Simulation summary

At the r2SCAN+rVV10 level, Lu-substituted polar orthorhombic ZrO2 with Lu on 6.25% of cation sites and 1.56% of the O sites vacant to compensate it ((111)-oriented film at 0% epitaxial strain, biaxial, one Zr30Lu2O63 special quasirandom structure, uniform switching through the Pbcm phase, oxygen ions passing through the cation planes) shows a mean anion travel with respect to the cation sublattice of 0.715 Å and a path-averaged Z* per anion of -2.01 e.

According to r2SCAN+rVV10, Zn-substituted polar orthorhombic Hf0.5Zr0.5O2 with Zn on 3.12% of cation sites and 1.56% of the O sites vacant to compensate it ((001) film, 0% biaxial strain, Zr16Hf15ZnO63 SQS cell, homogeneous polarization switching with polar and spacer layers interchanged) has a mean anion travel with respect to the cation sublattice of 0.547 Å and a path-averaged Z* per anion of -1.96 e.